* (100)-oriented GdCuOSe surface in P4/nmm, #129, 7.8 Å film: HISS largest local spin magnetic moment μ<sub>spin</sub> 6.929 μB
* (010)-oriented V<sub>3</sub>C<sub>2</sub> surface in Cmcm, #63, 4.6 Å film: hybrid DFT (HSE06) DOS near E<sub>F</sub> (about ±0.2 eV) 0.501 states/eV per atom
* Cr<sub>3</sub>Mn<sub>3</sub>O<sub>8</sub> in C2/m, #12, neutral O vacancy (site 2 of 3), 28-atom cell: r2SCANh (remark: not the ground state) net spin magnetic moment per cell 46 μB, largest local spin magnetic moment μ<sub>spin</sub> 4.299 μB
* NbVO5 in Pnma, Sc substituting for Nb, 1 in 4: DFT (PBEsol) net spin magnetic moment per cell 1.974 μB, largest local spin magnetic moment μ<sub>spin</sub> 0.273 μB
* ε-titanium monoxide, Ir on the Ti site (6-fold site), 1 in 18: DFT (r2SCAN) length of lattice vector a 5.006 Å, c-axis lattice parameter 2.886 Å, relative change in volume per atom 1.787 %
* V2TaMoS8 in P-6m2, Sb substituting for S (site 4 of 4), 1 in 24: rVV10 substitution energy 2.3 eV
* IrAu2Zn5 in I4/mmm: hybrid DFT (HSE06) (remark: doubtful: it includes the strain energy of another functional's geometry) E<sub>f</sub> -0.2 eV per atom
* Al4Ti3O12 in R-3: DFT (PBEsol) cell volume per atom 9 Å³/atom
* Li4HF3 in Pm-3m, neutral H vacancy, 32-atom cell: DFT (r2SCAN) net spin magnetic moment per cell 1 μB, largest local spin magnetic moment μ<sub>spin</sub> 0.011 μB
* Hf3S2Se3Te in Cm, sheet, 1 layer: HSE06+D3 ionization energy 5.5 eV
* PtPdS<sub>4</sub> in C2/m, #12: TPSS (remark: doubtful: it includes the strain energy of another functional's geometry) E<sub>f</sub> -0.2 eV per atom
* W3MoSe3Te5 in Cm, neutral Te vacancy (site 2 of 5), 24-atom cell: r2SCAN+rVV10 average outward displacement of the defect's nearest neighbors -0.101 Å, max. displacement of host atoms 0.152 Å